Formula & System & Theory & Remark & Result \\
\hline
heavily Si-doped GaN (P6₃mc) at a doping level of 9.2×10²⁰ cm⁻³ (2.08% of N replaced) & regularly spaced neutral dopants, constrained to the pristine r2SCAN cell, no SO coupling & r2SCAN & not checked against measurements; the valence band edge is ill-defined & computed minority-spin in-gap impurity band centroid above the valence band edge 0.88 eV; computed lower edge of the minority-spin impurity band in the gap relative to the VBM 0.66 eV; computed highest energy of the dopant-induced gap band in the minority spin channel with respect to the VBM 1.04 eV; occupancy of the minority-spin in-gap impurity band 67 %; Si character of the minority-spin in-gap impurity band 22 %; weight on the first coordination shell of Si of the minority-spin impurity band (IB) within the bandgap 27 % \\
2H-WSe2 (space group P63/mmc) with N replacing 2.08% of the Se atoms (6.7×10²⁰ cm⁻³) & bulk layered host at its undoped r2SCAN+rVV10 lattice constants, regularly spaced neutral dopants, without spin-orbit effects & TASK on r2SCAN+rVV10 geometries & not checked against measurements; its carriers are neither clearly free nor bound; the valence band edge is ill-defined & computed minority-spin in-gap impurity band centroid above the valence band edge 0.09 eV; computed lower edge of the minority-spin impurity band in the gap relative to the VBM -0.03 eV; computed highest energy of the dopant-induced gap band in the minority spin channel with respect to the VBM 0.27 eV; occupancy of the minority-spin in-gap impurity band 26 %; N character of the minority-spin in-gap impurity band 12 %; weight on the first coordination shell of N of the minority-spin impurity band (IB) within the bandgap 16 % \\
4H-SiC (P63mc) doped with boron to 1.0×10²¹ cm⁻³ (2.08% of the carbon sites) & dopants: neutral and periodic, site: quasi-cubic, neighbors: 4 Si, lattice: undoped r2SCAN, site symmetry: 3m, SOC: off & HSE06 on r2SCAN geometries & not checked against measurements; another form is close in energy, and other methods may prefer it; its carriers are neither clearly free nor bound; the valence band edge is ill-defined & computed minority-spin in-gap impurity band centroid above the valence band edge 0.19 eV; computed lower edge of the minority-spin impurity band in the gap relative to the VBM 0.03 eV; computed highest energy of the dopant-induced gap band in the minority spin channel with respect to the VBM 0.40 eV; occupancy of the minority-spin in-gap impurity band 50 %; B character of the minority-spin in-gap impurity band 19 %; weight on the first coordination shell of B of the minority-spin impurity band (IB) within the bandgap 18 % \\
2H-MoTe2 (P63/mmc) with P on 2.08% of the Te sites (5.4×10²⁰ cm⁻³) & bulk layered crystal, periodic array of neutral dopants, at the undoped r2SCAN+rVV10 lattice, no spin-orbit coupling & r2SCAN on r2SCAN+rVV10 geometries & not checked against measurements; its carriers are neither clearly free nor bound; the valence band edge is ill-defined & computed minority-spin in-gap impurity band centroid above the valence band edge 0.26 eV; computed lower edge of the minority-spin impurity band in the gap relative to the VBM 0.19 eV; computed highest energy of the dopant-induced gap band in the minority spin channel with respect to the VBM 0.34 eV; occupancy of the minority-spin in-gap impurity band 3 %; P character of the minority-spin in-gap impurity band 16 %; weight on the first coordination shell of P of the minority-spin impurity band (IB) within the bandgap 20 % \\